Calculations on Al1 As2 Ga3 Sb2 in Pmm2 (2 + 2 superlattice) with r²SCAN yield a mean distance from As to its 4 nearest neighbours of 2.497 Å.
With rigid-ion Morse (force field), we obtain for Al1 Cu2 O4 Sc1 in P-6m2 (2 + 2 superlattice) a volume of 11.3 Å³ per atom.
With LDA, we obtain for a nanosheet of Hf1 S1 Te1 a density of states within about 0.2 eV of the Fermi level of 0.246 states/eV per atom.
With PBEsol, we obtain for Pb1 S1 Sn1 Te1 in Pm (1 + 1 superlattice) (remark: doubtful: it includes the strain energy of another functional's geometry) an energy of formation of -0.33 eV per atom.
Calculations on a nanosheet of Bi1 S4 Sb1 Sn1 (two layers, turned 180°, S over a deeper S) with LDA yield a calculated band gap of 0.53 eV.
Calculations on ordered Si0.75Sn0.25 in P3m1 with r²SCAN yield a density of 3.586 g/cm³, a mean distance to the nearest neighbour of 2.423 Å, a lattice constant a of 4.027 Å, a lattice constant c of 6.693 Å and a mean distance from Si to its 4 nearest neighbours of 2.461 Å.
With LDA, we obtain for a nanosheet of S1 Se1 Zr1 (two layers, turned 180°, S over Se) (remark: doubtful) an ionization potential of 6.01 eV.
With MACE-MPA-0 (machine-learned potential), we obtain for As4 C1 Ge2 O2 Si1 in P1 (1 + 1 superlattice) an elastic Debye temperature of 247.8 K.
With vdW-DF-cx, we obtain for a nanosheet of ZnAl2S4 (zinc thioaluminate) (two layers, parallel, S over Al) (remark: doubtful) a work function of 3.06 eV.
With PBEsol, we obtain for fcc calcium a density of states within about 0.4 eV of the Fermi level of 1.186 states/eV per atom, a Drude plasma energy (mean over directions) of 4.106 eV and a resistivity times mean free path, ρλ (mean over directions) of 11.81 10⁻¹⁶ Ω m².
With PBEsol, we obtain for Pt1 Si2 Zr1 in Pmn2_1 an energy of formation of -0.80 eV per atom.
Calculations on a nanosheet of Bi2Te3 (bismuth telluride) with HSEsol yield a calculated smallest direct gap of 1.735 eV.
With r2SCAN+rVV10, we obtain for AgAu in P4/mmm (1 + 1 superlattice) a resistivity times mean free path, ρλ (along c) of 10.18 10⁻¹⁶ Ω m².
With LDA, we obtain for C1 Ge1 Pb4 Sn2 in P-4m2 (1 + 1 superlattice) a density of states within about 0.4 eV of the Fermi level of 0.275 states/eV per atom.
With SevenNet-l3i5 (machine-learned potential), we obtain for Cl2 F2 Ti1 Zr1 in P-3m1 (2 + 2 superlattice) a volume of 22.2 Å³ per atom.
With PBEsol, we obtain for Mn2Al2SiGe in P4/nmm (2 + 2 superlattice) a volume of 14.0 Å³ per atom.